Computed values

LaZr2Si [Cmcm] by r2SCAN (remark: doubtful: the cell is unstable against strain in DFT) → shear modulus (Hill average) 12.72 GPa, Young's modulus (Hill average) 35.76 GPa, Poisson's ratio (Hill average) 0.406, longitudinal speed of sound in a polycrystal 3.702 km/s, transverse speed of sound in a polycrystal 1.476 km/s, elastic Debye temperature 170.6 K
Cs2PdNiH6 [P-3m1] by HSE06 → elastic constant C13 6.62 GPa, elastic constant C33 119.8 GPa, elastic constant C44 3.35 GPa, Poisson's ratio (Hill average) 0.319, longitudinal speed of sound in a polycrystal 2.917 km/s, transverse speed of sound in a polycrystal 1.504 km/s
rhombohedral samarium oxide fluoride by PBEsol → formation energy -3.59 eV per atom
IAtCl2 [P-1], under 1 GPa by HSE06+D3 → lattice constant a 5.391 Å, lattice constant b 5.746 Å, lattice constant c 9.236 Å, density 4.947 g/cm³, mean distance to the nearest neighbour 2.557 Å, shortest distance from I to its first shell of neighbours 2.431 Å
ScZn3AlO6 [R3m], -2.25% biaxial strain in the (11-20) plane, other dimensions held by PBEsol → calculated smallest direct gap 2.162 eV
ruthenium oxide [P4_2/mnm], +1% biaxial (110) strain at constant perpendicular cell length by AM05 → density of states within about 0.2 eV of the Fermi level 0.618 states/eV per atom, energy relative to the unstrained cell 4.440 meV/atom, mean in-plane stress, positive in tension 7.314 GPa
ZrMnZn3Hg [R3m], uniaxial strain ∥ [0001]: +1.6% by HSE06 → magnetic moment 0.32 μB per atom
FeRh2Te4 [P-1] by PBEsol+DMFT → calculated band gap 0.00 eV
MgAl2Se2S2 [C2] by WC → electron effective mass 0.22 electron masses
C2N2S [Pbca], +1% biaxial strain in the (100) plane by RS-DDH → calculated band gap 6.60 eV
HfZrVTe6 [R3] by HSE06+D3(BJ) → magnetic moment 0.17 μB per atom
NbTa2Fe3 [P4/mmm] by r2SCAN → bulk modulus 198 GPa